Computed values

Compound & Symmetry & Method & Elastic shear modulus [GPa] & Young's modulus E [GPa] & experimental value \\
\hline
O$_{2}$Si & I-42d & r2SCAN+rVV10 & 31 & 68 & O2Si (amorphous): Young's modulus = 70 GPa (bulk); O2Si (amorphous, vitreous): shear modulus = 31 GPa (298 K) \\
Rb2Na16Ba & R3m & r2SCAN+rVV10 & 3 & 7 & - \\
AsOY$_{2}$ & Pmmn & r²SCAN & 51 & 129 & - \\
Ag5Al & P-62m & r²SCAN & 29 & 80 & - \\
ordered Hf$_{0.25}$Ti$_{0.75}$ & P6$_{3}$/mmc & GGA-PBEsol & 45 & 121 & - \\
zincblende MgTe & - & r²SCAN & 14 & 37 & - \\
Fe2CoAl4 & I4/mmm & r²SCAN & 79 & 193 & - \\
LaAuO & P4/nmm & r²SCAN & 15 & 43 & - \\
Hf3ZrO & R3 & r²SCAN & 79 & 200 & - \\
In$_{2}$MgTe$_{4}$ & I-4 & r2SCAN+rVV10 & 14 & 37 & - \\
GeTa & Pnma & r²SCAN & 54 & 147 & - \\
Fe5Co4Ge & R-3m & r²SCAN & 113 & 287 & - \\
AuSn$_{3}$Tl$_{2}$ & Cm & r²SCAN & 10 & 28 & - \\
Sc3GaC & Pm-3m & r²SCAN & 94 & 218 & - \\
CaLi$_{2}$O$_{4}$Si & I-42m & r²SCAN & 60 & 151 & - \\
Mg8ZnN6 & P63/mcm & r²SCAN & 79 & 194 & - \\
Co$_{3}$Pt$_{7}$ & P4/mmm & r2SCAN+rVV10 & 104 & 276 & - \\
Ni2HfSi & Pnma & GGA-PBEsol & 82 & 216 & - \\
BaGa$_{2}$O$_{4}$ & P2$_{1}$ & r²SCAN & 35 & 91 & - \\
O$_{4}$PbTi & I4$_{1}$md & r2SCAN+rVV10 & 62 & 169 & - \\
monoclinic AlGaO$_{3}$ & C2/m & r²SCAN & 96 & 246 & - \\
M'-type LuO$_{4}$Ta & - & r2SCAN+U & 70 & 179 & - \\
In$_{2}$SeSi & I-42d & r²SCAN & 23 & 61 & - \\
Ba2MnZn2As2O2 & I4/mmm & r²SCAN & 43 & 107 & - \\